Calculated properties

Fe₅Co (space group Cmmm) by MEAM (force field) => mean atomic volume 11.7 Å^3/atom
MgB₂ (space group Cmmm) by DFT-LDA => mean density of states in a window of roughly ±0.4 eV centred on EF 0.228 states/eV per atom
ordered In₀.₂Ga₀.₈As₀.₆Sb₀.₄ (space group Cm) by GGA-PBE => E_mix (ref. In₅As₃Sb₂ and Ga₅As₃Sb₂, both Cm) 1.505 meV/atom
PtNiGeSi (010) surface (space group P2₁/m), 3.6 Å film by GGA-PBEsol (remark: doubtful: it includes the strain energy of another functional's geometry) => surface energy γ 1.25 J m⁻²
MoSeTe (space group P-3m1), sheet, 3 layers by GLLB-SC => calculated direct band gap 1.508 eV
V₂AlC MAX phase (space group P6₃/mmc), neutral Al on the vanadium site, 32-atom cell, from the pure elements by PET-MAD-S 1.6 (machine-learned potential) => E_form 1.59 eV
PtAu (101) surface (space group P4/mmm), 6.4 Å film by GGA-PBEsol => mean density of states in a window of roughly ±0.2 eV centred on EF 1.064 states/eV per atom
AlCu (112̄0) surface (space group P6̄m2), 4.1 Å film by DFT-LDA (remark: doubtful: it includes the strain energy of another functional's geometry) => surface energy γ 1.47 J m⁻²
ZrSiC₂ (101̄0) surface (space group P6₃mc), 5.7 Å film by GGA-PBEsol => surface energy γ 1.43 J m⁻²
Ga4P2AsSb (space group R3m) by r²SCAN+D3(BJ) (remark: doubtful: it includes the strain energy of another functional's geometry) => enthalpy of formation -0.35 eV atom⁻¹
ordered Mg₀.₅Zn₀.₅F₂, (100) thin film, about 13 Å thick ({110} on the underlying tetragonal axes), with Cl for the outermost F by GGA-PBE => avg. NN distance rNN 2.059 Å, vertical distance between the top and bottom atoms 13.95 Å, substituent–host nearest-neighbor distance in the film 2.348 Å
1T'-TaTe₂, freestanding sheet, 1 layer by rev-vdW-DF2 => enthalpy of formation -0.24 eV atom⁻¹
Al₃V₃N₈ (space group R3), C at the N position (next to 3 Al), 6.25% C by GGA-PBEsol (remark: doubtful: the moment doesn't fit the electron count, so bands are partly filled on this k-mesh) => total spin moment per cell 0.852 μ_B, maximum local spin moment 0.181 μ_B
Sc₂SnO₅, (001) thin film, about 10 Å thick (on the ordered crystal's own axes), with Se for the outermost O by rSCAN => ionization potential (IP) 5.71 eV
ordered Mg₀.₂Cd₀.₈Se₀.₆Te₀.₄ (112̄0) surface (space group R3m), 8.8 Å film by GGA-PBEsol => ionization potential (IP) 5.59 eV
ZnSnTe₂ (space group P4/mmm) by PET-MAD-S 1.6 (machine-learned potential) => mean atomic volume 27.9 Å^3/atom
ordered GaP₀.₃₇₅As₀.₃₇₅Sb₀.₂₅ (space group Pm), neutral As on the Ga site (site 2 of 8), 32-atom cell, from the pure elements by DFT-LDA (remark: doubtful: it includes the strain energy of another functional's geometry) => E_form 1.71 eV
Si₃AsP₂, freestanding sheet by GGA-PBE => EA 3.94 eV
TaNb₂CN₂ (space group P3m1) by revTPSS => mean density of states in a window of roughly ±0.4 eV centred on EF 0.395 states/eV per atom
Na₂BiSbO₄ (space group C2) by r²SCAN => calculated bandgap energy 1.50 eV
HfCoSi, (110) thin film, about 8 Å thick (on the ordered crystal's own axes), with Pt for the outermost Co by GGA-PBEsol => WF 4.34 eV
ordered Ga₀.₆Al₀.₄As₀.₈Sb₀.₂ (112̄0) surface (space group R3m), 8.2 Å film by vdW-DF-cx => EA 3.98 eV
ordered AlP₀.₇₅As₀.₂₅ (space group R3m), Te at the P position (site 4 of 6), 16.7% Te by GGA-PBEsol (remark: doubtful) => total spin moment per cell 0.462 μ_B, maximum local spin moment 0.037 μ_B
Hf₅Ga₃ (space group P6₃/mcm), neutral Hf on the Ga site, 32-atom cell, Ga-rich by LAK (remark: doubtful: it includes the strain energy of another functional's geometry) => E_form 3.66 eV